CdMgSSe (space group Cm, No. 8) by PBE → volume 26.4 Å³/atom
BaPbTi2O6 (space group Pmm2) by r2SCAN → volume 12.9 Å³/atom
Al5Ga3N8 (space group P-4), -3.6% biaxial strain in the (100) plane by PBE+D4 → volume 10.4 Å³/atom
FeNi2Ge (space group P4/mmm, No. 123) by SevenNet-0 (machine-learned potential) (remark: not the ground state) → volume 11.7 Å³/atom
In3GaTeSe3 (space group P3m1, No. 156) by PBE+D3(BJ) → volume 29.6 Å³/atom
GaAlP2 (space group Cm, No. 8) by PBE → volume 20.9 Å³/atom
CuIn2GeO6 (space group P-6m2), -2.4% biaxial strain in the (0001) plane by PBEsol → volume 11.5 Å³/atom
Ta3CN2 (space group Amm2, No. 38), -2.4% biaxial strain parallel to (001) by PET-OMat-S (machine-learned potential) → volume 11.4 Å³/atom
BaPt5 (space group P6/mmm) by MACE-MPA-0 (machine-learned potential) → volume 20.0 Å³/atom
SnGe4Pb (space group P3m1, No. 156) by PET-OMat-S (machine-learned potential) → volume 29.2 Å³/atom
half-Heusler ScPdSb (space group F-43m) by PBE → volume 21.6 Å³/atom
GeSi4 (space group R3m), -1.5% uniaxial strain along [11-20] by Tersoff (force field) → volume 20.4 Å³/atom